Crystal	Space group	System	Theory	Remark	Result
OsAl	Pm-3m	Ca migration by the vacancy mechanism, on Al's site, paired with a vacancy of Al	r2SCAN	in the lowest pair an atom of Os has filled the Al vacancy and left its own site empty	calcium Bader net charge in the minimum-energy state 1.17 e; Ca magnetic moment in the lowest-energy configuration 0 μ_B; relaxation volume in the lowest-energy state 8.7 Å^3; shortest Ca-Os distance in the lowest-energy state 2.70 Å; shortest Ca-Al distance in the lowest-energy state 2.90 Å
single Ca atom on suspended single-layer 1T-HfS2 with one V_S in the top face	-	where it lands from above	r2SCAN+rVV10	-	Bader charge of Ca 1.43 e; shortest Ca-S distance 2.69 Å; shortest Ca-Hf distance 3.44 Å
one Ca atom on free-standing monolayer 1T-PtS2 with one S vacancy in the upper face	-	where it lands from below	r2SCAN+rVV10	-	Bader charge of Ca 1.51 e; μ_Ca (Hirshfeld) 0.00 μ_B; total spin moment of the cell 0.0 μ_B; shortest Ca-S distance 2.61 Å; shortest Ca-Pt distance 2.85 Å
iridium dioxide (IrO2)	P42/mnm	vacancy-assisted Ca migration, on Ir's site, paired with a vacancy of Ir	r2SCAN	a structure wasn't relaxed in its final electronic state	calcium Bader net charge in the minimum-energy state 1.59 e; Ca magnetic moment in the lowest-energy configuration 0.02 μ_B; relaxation volume in the lowest-energy state 2.8 Å^3; shortest Ca-O distance in the lowest-energy state 2.14 Å
titanium monosilicide (TiSi)	Pnma	substitutional Ca impurity at the Ti site	r2SCAN	-	Bader charge on Ca 1.14 e; magnetic moment on the Ca atom 0 μ_B; relaxation volume 12.5 Å^3; minimum Ca-Si distance 2.66 Å; minimum Ca-Ti distance 3.21 Å
tungsten disilicide (WSi2)	I4/mmm	substitutional Ca impurity at the W site	r2SCAN	-	Bader charge on Ca 1.07 e; magnetic moment on the Ca atom 0 μ_B; relaxation volume 12.3 Å^3; minimum Ca-Si distance 2.69 Å; minimum Ca-W distance 3.21 Å
aluminium oxide (Al2O3)	R-3c	cleavage along a (01-12) plane doped with Ca at Al sites, corundum-type structure, 2.05 Ca per nm² or 1 per 2 primitive cells of the plane, neutral cell, cut between atomic planes 1.35 Å apart, with O outermost on both sides, with Ca on the relaxed surface after cleaving	r2SCAN	-	Bader charge on Ca 1.60 e; minimum Ca-O distance 2.103 Å; z(Ca) − z(topmost host atom) 0.32 Å; magnetic moment on the Ca atom 0.01 μ_B